- Mo₄W₅ in P3̄m1: MS-B86bl volume 15.7 Å³ per atom
- CrGa₂ in P6/mmm: LDA (VWN) computed band gap 0.00 eV
- Hf2Sn in I4/mmm, -1.5% biaxial strain in the (001) plane: GGA-PBEsol volume 20.8 Å³ per atom
- Sc₃HfCo₄ in Pmmm, ISPIN = 1: GAM (remark: doubtful: it includes the strain energy of another functional's geometry) energy relative to the ferromagnetic start 39.30 meV per Co atom
- Ga₅Al₂N₇ in Imm2, ordering with Imm2 symmetry, 29% of pairs unlike: r²SCAN formation energy -0.95 eV per atom
- CoPt₃Cu₄ in C2/m: SevenNet-l3i5 (machine-learned potential) shear modulus (Hill average) 59.50 GPa, Young's modulus (Hill average) 162.6 GPa, Poisson's ratio (Hill average) 0.366, longitudinal speed of sound in a polycrystal 4.489 km/s, transverse speed of sound in a polycrystal 2.063 km/s, elastic Debye temperature 291.8 K
- Ba6Bi3N2 in I4/mmm, +1% uniaxial strain along [110]: PET-MAD-S 1.6 (machine-learned potential) volume 37.8 Å³ per atom
- SnCd₄Se₄Te in R3m, ε_biax = +2.4% in the (0001) plane: r²SCAN computed band gap 0.00 eV